We ran r²SCAN+rVV10 on wurtzite BeTe and found that its atomic volume is 22.4 Å³/atom.
When Pb2ZnTeO6 (space group Fm-3m) is calculated with r²SCAN+rVV10, the m*_DOS,e is 0.32 mₑ, the electron effective mass in the lightest direction is 0.32 mₑ, the maximum directional electron effective mass is 0.32 mₑ, the interband spacing to the next-higher band at the electron band edge is 5.00 eV, the m*_DOS,h is 4.71 mₑ and the smallest principal effective mass of holes is 1.27 mₑ.
We ran r²SCAN on CaSiP2 (space group I-42d) and found that its computed direct band gap is 1.84 eV.
We ran our DFT code (r²SCAN) on ⅔ CN + ⅓ As on the Si face of 3C-SiC(111) at −1% strain and found that its ionisation energy is 9.85 eV and its E_ea is 8.21 eV.
When HfO2: polar orthorhombic HfO2 with 4 C and 1 N added, and 3 O removed, in charge state +1, structure 6b64e2 is calculated with r²SCAN, the E − E_initial is -7.40 eV.
We ran r²SCAN+rVV10 on epsilon-TiH2 and found that its net magnetization is 0.00 μB per atom.
When Cs3Cu4Se4 (space group P2/m, no. 10) is calculated with GGA-PBE, the atomic volume is 28.6 Å³/atom.
We ran VASP (PBEsol with hybrid band edges) on CuI with 25% CuBr, doped with 10^18.3 cm⁻³ Li, grown at 265 °C with anion share 1 and found that its common logarithm of the number of holes per cubic centimeter is 18.86 and its decimal logarithm of the compensation charge density in cm⁻³ is 17.55.
Measurements on FeOCl (Pmmn) find a formation enthalpy of -97.65 kcal/mol, or -1.412 eV/atom (298 K). When FeOCl (space group P-3m1, no. 164) is calculated with r²SCAN+rVV10, the formation energy from the elements is -1.32 eV per atom.
When Cs2IBr (space group Fm-3m) is calculated with HSE06, the computed energy band gap is 5.34 eV.
We ran r²SCAN on CuBe2O2F (space group Cmc2_1, no. 36) and found that its atomic volume is 8.5 Å³/atom.
We ran r²SCAN+rVV10 on Ba3SnO (space group Imma, no. 74) and found that its D_calc is 5.65 g/cm³, its cohesive energy of the solid is 4.27 eV per atom and its DOS at E_F is 0.022 per eV per atom.